First-principles data

According to DFT-PBEsol, Ga2AlN3 (#119) (remark: without LO-TO splitting) has a highest-frequency Γ mode without LO–TO splitting of 733 cm⁻¹.